Calculated properties

Calculations on ScAl3O6 [Cm, no. 8] with r2SCAN yield a heat of formation of -3.37 eV atom⁻¹.

Calculations on Ba2SI2 [Ibam] (+3% uniaxial strain along [010], other dimensions held) with PBE yield an average nearest-neighbour interatomic distance of 3.251 angstrom, a minimum distance from Ba to its nearest neighbors of 3.002 angstrom and a longest Ba bond length in the first coordination shell of 3.002 angstrom.

Calculations on Zr2V3N5 [R-3m, no. 166] (under uniaxial strain of -2.25% in the [0001] direction, other dimensions fixed) with PBE yield an average nearest-neighbour interatomic distance of 2.129 angstrom, a minimum distance from V to its nearest neighbors of 2.082 angstrom and a longest V bond length in the first coordination shell of 2.101 angstrom.

Calculations on In2PAs [P3m1, no. 156] with PBEsol yield a V/N of 26.6 Å3/atom.

Calculations on LaI3 [P6_3/m, no. 176] with PBE yield an ε(0) of 11.1.

With MACE-MPA-0 (machine-learned potential), we obtain for Ba2BiTaO6 [Amm2, no. 38] a V/N of 17.3 Å3/atom.

Calculations on L12 NbRu3 with PET-OMat-S (machine-learned potential) yield a VRH shear modulus G of 114.8 GPa, an E_VRH of 298.5 GPa, a single-crystal elastic constant C11 of 347.6 GPa, a single-crystal elastic constant C12 of 200.5 GPa, a single-crystal elastic constant C44 of 154.7 GPa and a Poisson's ratio (Voigt–Reuss–Hill average) of 0.301.

Calculations on RbLiSr2Cl6 [P4/mmm, no. 123] (at a pressure of 3 GPa) with PBE (remark: doubtful) yield a reciprocal of the direction-averaged inverse hole effective mass of 2.304 m_0.

Calculations on InGa2N3 [P63mc] (+3% uniaxial strain along [11-20], other dimensions held) with GFN1-xTB (tight binding) yield an energy relative to the unstrained structure of 5.636 meV/atom and a uniaxial normal stress (compression negative) of 4.130 GPa.

With PET-OMAD-S (machine-learned potential), we obtain for Sn2CGe [P-4m2, no. 115] a VRH shear modulus G of 31.13 GPa, an E_VRH of 82.58 GPa, a single-crystal elastic constant C11 of 118.2 GPa, a single-crystal elastic constant C12 of 50.74 GPa, a single-crystal elastic constant C13 of 66.51 GPa and a single-crystal elastic constant C33 of 109.5 GPa.

Calculations on InGaO3 [R-3, no. 148] (+1% biaxial strain in (0001), no Poisson relaxation) with r2SCAN yield a m_e* of 0.20 m_0.

With optB86b-vdW, we obtain for HfTi3N4 [R-3m, no. 166] a density of electronic states g(E) within roughly 0.2 eV on either side of the Fermi level of 0.391 states/eV per atom.

With rev-vdW-DF2, we obtain for MoReSn2S8 [P3m1, no. 156] (ε_[11-20] = -1.2%, uniaxial) a density of electronic states g(E) within roughly 0.4 eV on either side of the Fermi level of 0.239 states/eV per atom.

With PBEsol, we obtain for CdFeSTe [Pmmm] an a-axis length of 3.717 angstrom, a length of lattice vector b of 3.898 angstrom, a unit-cell edge length c of 5.647 angstrom, a density of 6.656 g cm⁻³ and an average nearest-neighbour interatomic distance of 2.693 angstrom.

With PBE, we obtain for YIn2N3 [P-3m1, no. 164] a bulk modulus K of 156 GPa.

With revPBE, we obtain for YBiSbO4Br [I4/mmm, no. 139] a calculated band gap E_g of 1.03 eV.